Within r2SCAN, tetragonal CeCo9Ge4 (I4/mcm) is found to have a mean atomic volume of 13 A^3/atom. Within r2SCAN, tetragonal LaCoSi3 (I4mm) is found to have a mean atomic volume of 17 A^3/atom. Within r2SCAN+rVV10, the (001) surface of MnSn4 (I4/mmm) is found to have a work function Φ of 4.5 eV. Within HSE06, tetragonal CdBeGe2N4 (I-4) is found to have a calculated minimum direct band gap of 2.99 eV.